First-principles data

| crystal | system | method | remark | result |
|---|---|---|---|---|
| gas-phase ligand exchange between ReF₆ and Al(CH₃)₂Cl to form ReClF₅ and Al(CH₃)₂F | - | transition-state theory with Eckart tunneling on PW6B95-D3(BJ)//ωB97X-D3(BJ) | not checked against measurements; overstated, as the saddle lies below the reactants; strong spin-orbit coupling is left out | log10 of the high-pressure-limit rate constant (cm³ molecule⁻¹ s⁻¹) at 100 °C -15.5; log10 of the high-pressure-limit rate constant (cm³ molecule⁻¹ s⁻¹) at 200 °C -15.4; log10 of the high-pressure-limit rate constant (cm³ molecule⁻¹ s⁻¹) at 300 °C -15.4; log10 of the high-pressure-limit rate constant (cm³ molecule⁻¹ s⁻¹) at 400 °C -15.4 |
| reaction of Pt(CH₃)₂(CO)₂ with N₂H₄ to form Pt(NH₂NH)(CH₃)(CO)₂ and CH₄ in the gas phase | - | transition-state theory with Eckart tunneling on CCSD(T)//ωB97X-D3(BJ) | the same calculation in ωB97M-V missed its lab check on rates; its basis overbinds saddles with such heavy atoms, so the barrier is probably too low | log10 of the high-pressure-limit rate constant (cm³ molecule⁻¹ s⁻¹) at 100 °C -38.3; log10 of the high-pressure-limit rate constant (cm³ molecule⁻¹ s⁻¹) at 200 °C -33.4; log10 of the high-pressure-limit rate constant (cm³ molecule⁻¹ s⁻¹) at 300 °C -30.1; log10 of the high-pressure-limit rate constant (cm³ molecule⁻¹ s⁻¹) at 400 °C -27.7 |
| gas-phase abstraction Ta((CH3)3CN)(N(CH3)2)3 + CH3 → Ta((CH3)3CN)(CH3NCH2)(N(CH3)2)2 + CH4 | - | transition-state theory with Eckart tunneling on r2SCAN-D4//ωB97X-D3(BJ) | not checked against measurements | log10 of the high-pressure-limit rate constant (cm³ molecule⁻¹ s⁻¹) at 100 °C -15.0; log10 of the high-pressure-limit rate constant (cm³ molecule⁻¹ s⁻¹) at 200 °C -14.6; log10 of the high-pressure-limit rate constant (cm³ molecule⁻¹ s⁻¹) at 300 °C -14.3; log10 of the high-pressure-limit rate constant (cm³ molecule⁻¹ s⁻¹) at 400 °C -14.1 |
| RuOF₄ + SiH₂Cl₂ → Ru(SiH₂ClO)ClF₄ (addition, gas phase) | - | transition-state theory with Eckart tunneling on PW6B95-D3(BJ)//ωB97X-D3(BJ) | not checked against measurements; spin-contaminated; part of the path wasn't followed, so the barrier may be higher; needs a change of spin, so may be far slower; may be far slower at low pressure; a path in another spin may be far faster | log10 of the high-pressure-limit rate constant (cm³ molecule⁻¹ s⁻¹) for the singlet pathway at 100 °C -32.8; log10 of the high-pressure-limit rate constant (cm³ molecule⁻¹ s⁻¹) for the singlet pathway at 200 °C -28.9; log10 of the high-pressure-limit rate constant (cm³ molecule⁻¹ s⁻¹) for the singlet pathway at 300 °C -26.4; log10 of the high-pressure-limit rate constant (cm³ molecule⁻¹ s⁻¹) for the singlet pathway at 400 °C -24.5 |
| gas-phase protolysis MoO2(acac)2 + N2H4 → MoO2(NH2NH)(acac) + Hacac | Hacac: acetylacetone (enol), acac: acetylacetonate | transition-state theory with Eckart tunneling on ωB97M-V//ωB97X-D3(BJ) | this method missed its lab check on rates | log10 of the high-pressure-limit rate constant (cm³ molecule⁻¹ s⁻¹) at 100 °C -17.0; log10 of the high-pressure-limit rate constant (cm³ molecule⁻¹ s⁻¹) at 200 °C -16.5; log10 of the high-pressure-limit rate constant (cm³ molecule⁻¹ s⁻¹) at 300 °C -16.2; log10 of the high-pressure-limit rate constant (cm³ molecule⁻¹ s⁻¹) at 400 °C -15.9 |
| reaction of TaF₅ with HBr to form TaBrF₄ and HF in the gas phase | - | transition-state theory with Eckart tunneling on ωB97M-V//ωB97X-D3(BJ) | this method missed its lab check on rates | log10 of the high-pressure-limit rate constant (cm³ molecule⁻¹ s⁻¹) at 100 °C -16.6; log10 of the high-pressure-limit rate constant (cm³ molecule⁻¹ s⁻¹) at 200 °C -15.8; log10 of the high-pressure-limit rate constant (cm³ molecule⁻¹ s⁻¹) at 300 °C -15.3; log10 of the high-pressure-limit rate constant (cm³ molecule⁻¹ s⁻¹) at 400 °C -14.9 |
| gas-phase oxidative addition IrCp + H2O → IrHCp(OH) | - | transition-state theory with Eckart tunneling on r2SCAN-D4//ωB97X-D3(BJ) | the same calculation in ωB97M-V missed its lab check on rates; needs a change of spin, so may be far slower; another path, which needs no crossing of spins, may set the rate; overstated, as the saddle lies below the reactants; may be far slower at low pressure; strong spin-orbit coupling is left out | log10 of the high-pressure-limit rate constant (cm³ molecule⁻¹ s⁻¹) for the singlet pathway at 100 °C -9.3; log10 of the high-pressure-limit rate constant (cm³ molecule⁻¹ s⁻¹) for the singlet pathway at 200 °C -9.2; log10 of the high-pressure-limit rate constant (cm³ molecule⁻¹ s⁻¹) for the singlet pathway at 300 °C -9.2; log10 of the high-pressure-limit rate constant (cm³ molecule⁻¹ s⁻¹) for the singlet pathway at 400 °C -9.2 |
| the gas-phase ligand exchange TaH3I2 + SiH4 → TaH4I + SiH3I | - | transition-state theory with Eckart tunneling on PBE0-D3(BJ)//ωB97X-D3(BJ) | not checked against measurements | log10 of the high-pressure-limit rate constant (cm³ molecule⁻¹ s⁻¹) at 100 °C -25.3; log10 of the high-pressure-limit rate constant (cm³ molecule⁻¹ s⁻¹) at 200 °C -21.7; log10 of the high-pressure-limit rate constant (cm³ molecule⁻¹ s⁻¹) at 300 °C -19.4; log10 of the high-pressure-limit rate constant (cm³ molecule⁻¹ s⁻¹) at 400 °C -18.0 |
| protolysis of Rh(EtCp)(CO)2 with CH₃OH in the gas phase, yielding Rh(CH₃O)(CO)₂ + EtCpH | EtCpH: 1-ethylcyclopentadiene | transition-state theory with Eckart tunneling on PBE0-D3(BJ)//ωB97X-D3(BJ) | the same calculation in ωB97M-V missed its lab check on rates | log10 of the high-pressure-limit rate constant (cm³ molecule⁻¹ s⁻¹) at 100 °C -32.7; log10 of the high-pressure-limit rate constant (cm³ molecule⁻¹ s⁻¹) at 200 °C -27.4; log10 of the high-pressure-limit rate constant (cm³ molecule⁻¹ s⁻¹) at 300 °C -24.1; log10 of the high-pressure-limit rate constant (cm³ molecule⁻¹ s⁻¹) at 400 °C -22.2 |
| gas-phase abstraction Ru(p-cymene)(trimethylenemethane) + CH₃ → Ru(cyclo[C(CH(CH₃)₂)CHCHC(CH₂)CHCH])(trimethylenemethane) + CH₄ | cymene: p-cymene, tmm: trimethylenemethane | transition-state theory with Eckart tunneling on r2SCAN-D4//ωB97X-D3(BJ) | not checked against measurements | log10 of the high-pressure-limit rate constant (cm³ molecule⁻¹ s⁻¹) at 100 °C -17.5; log10 of the high-pressure-limit rate constant (cm³ molecule⁻¹ s⁻¹) at 200 °C -16.9; log10 of the high-pressure-limit rate constant (cm³ molecule⁻¹ s⁻¹) at 300 °C -16.3; log10 of the high-pressure-limit rate constant (cm³ molecule⁻¹ s⁻¹) at 400 °C -15.9 |
| the gas-phase abstraction Nb(CH3)3Cl2 + H → Nb(CH2)(CH3)2Cl2 + H2 | - | transition-state theory with Eckart tunneling on PW6B95-D3(BJ)//ωB97X-D3(BJ) | not checked against measurements | log10 of the high-pressure-limit rate constant (cm³ molecule⁻¹ s⁻¹) at 100 °C -12.4; log10 of the high-pressure-limit rate constant (cm³ molecule⁻¹ s⁻¹) at 200 °C -12.0; log10 of the high-pressure-limit rate constant (cm³ molecule⁻¹ s⁻¹) at 300 °C -11.6; log10 of the high-pressure-limit rate constant (cm³ molecule⁻¹ s⁻¹) at 400 °C -11.4 |
| vapor-phase conversion of Ir(CH₂CHCH₂)(CO)₃ and N₂O to IrO(CH₂CHCH₂)(CO)₃ and N₂ via oxygen transfer | - | transition-state theory with Eckart tunneling on PBE0-D3(BJ)//ωB97X-D3(BJ) | the same calculation in ωB97M-V missed its lab check on rates; the pair may be trapped as a complex; a far lower saddle may exist | log10 of the high-pressure-limit rate constant (cm³ molecule⁻¹ s⁻¹) at 100 °C -40.6; log10 of the high-pressure-limit rate constant (cm³ molecule⁻¹ s⁻¹) at 200 °C -34.7; log10 of the high-pressure-limit rate constant (cm³ molecule⁻¹ s⁻¹) at 300 °C -30.9; log10 of the high-pressure-limit rate constant (cm³ molecule⁻¹ s⁻¹) at 400 °C -28.1 |
| the gas-phase insertion NbH3Cp2 + SiCl2 → NbH2(SiHCl2)Cp2 | - | transition-state theory with Eckart tunneling on r2SCAN-D4//ωB97X-D3(BJ) | the same calculation in ωB97M-V missed its lab check on rates; overstated, as the saddle lies below the reactants; may be far slower at low pressure | log10 of the high-pressure-limit rate constant (cm³ molecule⁻¹ s⁻¹) at 100 °C -9.6; log10 of the high-pressure-limit rate constant (cm³ molecule⁻¹ s⁻¹) at 200 °C -9.8; log10 of the high-pressure-limit rate constant (cm³ molecule⁻¹ s⁻¹) at 300 °C -10.5; log10 of the high-pressure-limit rate constant (cm³ molecule⁻¹ s⁻¹) at 400 °C -11.1 |
| the gas-phase ligand exchange SnH2Cl2 + SiH4 → SnH3Cl + SiH3Cl | - | transition-state theory with Eckart tunneling on r2SCAN-D4//ωB97X-D3(BJ) | not checked against measurements | log10 of the high-pressure-limit rate constant (cm³ molecule⁻¹ s⁻¹) at 100 °C -30.6; log10 of the high-pressure-limit rate constant (cm³ molecule⁻¹ s⁻¹) at 200 °C -26.8; log10 of the high-pressure-limit rate constant (cm³ molecule⁻¹ s⁻¹) at 300 °C -24.4; log10 of the high-pressure-limit rate constant (cm³ molecule⁻¹ s⁻¹) at 400 °C -22.6 |
| gas-phase ligand exchange Rh(hfac)(CO)2 + Zn(C2H5)2 → Rh(C2H5)(CO)2 + Zn(C2H5)(hfac) | hfac: hexafluoroacetylacetonate | transition-state theory with Eckart tunneling on PBE0-D3(BJ)//ωB97X-D3(BJ) | not checked against measurements | log10 of the high-pressure-limit rate constant (cm³ molecule⁻¹ s⁻¹) at 100 °C -18.5; log10 of the high-pressure-limit rate constant (cm³ molecule⁻¹ s⁻¹) at 200 °C -18.0; log10 of the high-pressure-limit rate constant (cm³ molecule⁻¹ s⁻¹) at 300 °C -17.7; log10 of the high-pressure-limit rate constant (cm³ molecule⁻¹ s⁻¹) at 400 °C -17.4 |
| reaction of Mo(OH)F₅ with H₂O to form Mo(OH)₂F₄ and HF in the gas phase | - | transition-state theory with Eckart tunneling on r2SCAN-D4//ωB97X-D3(BJ) | the same calculation in ωB97M-V missed its lab check on rates | log10 of the high-pressure-limit rate constant (cm³ molecule⁻¹ s⁻¹) at 100 °C -20.5; log10 of the high-pressure-limit rate constant (cm³ molecule⁻¹ s⁻¹) at 200 °C -19.3; log10 of the high-pressure-limit rate constant (cm³ molecule⁻¹ s⁻¹) at 300 °C -18.4; log10 of the high-pressure-limit rate constant (cm³ molecule⁻¹ s⁻¹) at 400 °C -17.8 |
| Ir(PF₃)₄ + NH₃ abstraction channel of the gas-phase IrH(PF₃)₄ + NH₂ reaction | - | transition-state theory with Eckart tunneling on r2SCAN-D4//ωB97X-D3(BJ) | not checked against measurements; overstated, as the saddle lies below the reactants; strong spin-orbit coupling is left out | log10 of the high-pressure-limit rate constant (cm³ molecule⁻¹ s⁻¹) at 100 °C -11.5; log10 of the high-pressure-limit rate constant (cm³ molecule⁻¹ s⁻¹) at 200 °C -11.9; log10 of the high-pressure-limit rate constant (cm³ molecule⁻¹ s⁻¹) at 300 °C -12.1; log10 of the high-pressure-limit rate constant (cm³ molecule⁻¹ s⁻¹) at 400 °C -12.3 |
| the gas-phase protolysis BCl3 + PH3 → BCl2PH2 + HCl | - | transition-state theory with Eckart tunneling on CCSD(T)//ωB97X-D3(BJ) | the same calculation in ωB97M-V missed its lab check on rates | log10 of the high-pressure-limit rate constant (cm³ molecule⁻¹ s⁻¹) at 100 °C -32.3; log10 of the high-pressure-limit rate constant (cm³ molecule⁻¹ s⁻¹) at 200 °C -28.2; log10 of the high-pressure-limit rate constant (cm³ molecule⁻¹ s⁻¹) at 300 °C -25.4; log10 of the high-pressure-limit rate constant (cm³ molecule⁻¹ s⁻¹) at 400 °C -23.4 |
| reaction of Pt(CH₂CHCH₂)₂ with HI to form Pt(CH₂CHCH₂)I and CH₃CHCH₂ in the gas phase | - | transition-state theory with Eckart tunneling on PBE0-D3(BJ)//ωB97X-D3(BJ) | the same calculation in ωB97M-V missed its lab check on rates | log10 of the high-pressure-limit rate constant (cm³ molecule⁻¹ s⁻¹) at 100 °C -16.0; log10 of the high-pressure-limit rate constant (cm³ molecule⁻¹ s⁻¹) at 200 °C -15.4; log10 of the high-pressure-limit rate constant (cm³ molecule⁻¹ s⁻¹) at 300 °C -15.0; log10 of the high-pressure-limit rate constant (cm³ molecule⁻¹ s⁻¹) at 400 °C -14.7 |
| vapor-phase conversion of PtCl₂(CO)₂ and N₂O to PtOCl₂(CO)₂ and N₂ via oxygen transfer | - | transition-state theory with Eckart tunneling on r2SCAN-D4//ωB97X-D3(BJ) | the same calculation in ωB97M-V missed its lab check on rates; a lower saddle may exist; needs a change of spin, so may be far slower; a path in another spin may be far faster; strong spin-orbit coupling is left out; a far lower saddle may exist | log10 k (k in cm³ molecule⁻¹ s⁻¹, 100 °C, triplet path, high-pressure limit) -52.1; log10 k (k in cm³ molecule⁻¹ s⁻¹, 200 °C, triplet path, high-pressure limit) -43.7; log10 k (k in cm³ molecule⁻¹ s⁻¹, 300 °C, triplet path, high-pressure limit) -38.2; log10 k (k in cm³ molecule⁻¹ s⁻¹, 400 °C, triplet path, high-pressure limit) -34.3 |
| gas-phase reaction Ti(N(CH₃)₂)4 + SiH₂Cl₂ → TiH(N(CH₃)₂)3 + SiHCl₂N(CH₃)₂ | - | transition-state theory with Eckart tunneling on PBE0-D3(BJ)//ωB97X-D3(BJ) | not checked against measurements | log10 of the high-pressure-limit rate constant (cm³ molecule⁻¹ s⁻¹) at 100 °C -21.3; log10 of the high-pressure-limit rate constant (cm³ molecule⁻¹ s⁻¹) at 200 °C -20.3; log10 of the high-pressure-limit rate constant (cm³ molecule⁻¹ s⁻¹) at 300 °C -19.6; log10 of the high-pressure-limit rate constant (cm³ molecule⁻¹ s⁻¹) at 400 °C -19.1 |
| homogeneous gas reaction SiH₃N(CH₃)₂ + SiHCl → CH₃N(CH₃)SiH₂SiH₂Cl (bond insertion) | - | transition-state theory with Eckart tunneling on PW6B95-D3(BJ)//ωB97X-D3(BJ) | the same calculation in ωB97M-V missed its lab check on rates; overstated, as the saddle lies below the reactants; may be far slower at low pressure | log10 of the high-pressure-limit rate constant (cm³ molecule⁻¹ s⁻¹) at 100 °C -10.0; log10 of the high-pressure-limit rate constant (cm³ molecule⁻¹ s⁻¹) at 200 °C -11.0; log10 of the high-pressure-limit rate constant (cm³ molecule⁻¹ s⁻¹) at 300 °C -11.7; log10 of the high-pressure-limit rate constant (cm³ molecule⁻¹ s⁻¹) at 400 °C -12.1 |
| gas-phase ligand exchange between WO(CH₃)F₃ and Al(CH₃)₃ to form WO(CH₃)₂F₂ and Al(CH₃)₂F | - | transition-state theory with Eckart tunneling on r2SCAN-D4//ωB97X-D3(BJ) (ωB97X-V for some structures) | not checked against measurements; overstated, as the saddle lies below the reactants | log10 of the high-pressure-limit rate constant (cm³ molecule⁻¹ s⁻¹) at 100 °C -9.6; log10 of the high-pressure-limit rate constant (cm³ molecule⁻¹ s⁻¹) at 200 °C -10.3; log10 of the high-pressure-limit rate constant (cm³ molecule⁻¹ s⁻¹) at 300 °C -11.1; log10 of the high-pressure-limit rate constant (cm³ molecule⁻¹ s⁻¹) at 400 °C -11.7 |
| reaction of SiH₂I₂ with SiH₂Cl₂ to form SiH₂ISiHCl₂ and HI in the gas phase | - | transition-state theory with Eckart tunneling on PW6B95-D3(BJ)//ωB97X-D3(BJ) | not checked against measurements | log10 of the high-pressure-limit rate constant (cm³ molecule⁻¹ s⁻¹) at 100 °C -42.2; log10 of the high-pressure-limit rate constant (cm³ molecule⁻¹ s⁻¹) at 200 °C -36.3; log10 of the high-pressure-limit rate constant (cm³ molecule⁻¹ s⁻¹) at 300 °C -32.5; log10 of the high-pressure-limit rate constant (cm³ molecule⁻¹ s⁻¹) at 400 °C -29.7 |